Calculated properties

With DFT (PBEsol), we obtain for the band of the symmetric C-H stretch of CH2 bonded to C and N (one mode per cell) at the reacting site after the step O-H* + (O)2Hf(NEtMe)2* → (O)3Hf(NEtMe)* + HNEtMe (earlier: Hf(NEtMe)4 binds at O-H and loses NEtMe as HNEtMe, then the grafted group loses NEtMe as HNEtMe to another O-H) on a-SiO2 (4.1 OH/nm²) (1.5 nm² cell) (remark: not checked against measurements; one small patch, and a learned potential made the glass; the product may have lower forms; rough, from few k-points) an infrared intensity per cell, sum of the two in-plane polarizations of 34 km/mol.

Calculations on the band of the rock of SiH2 bonded to C and Ge (mixed with the rock of CH3 bonded to Si; one mode per cell) at the reacting site after the step SiH3CH3(g) → SiH2CH3* + H* (at two bonded surface atoms (bare Ge and bare Ge)) on Si(110) covered with hydrogen except at the reacting site (1.3 nm² cell) with rev-vdW-DF2 (remark: not checked against measurements; the product may have lower forms) yield an IR band intensity per simulation cell (electric field along the surface normal) of 0.2 km/mol.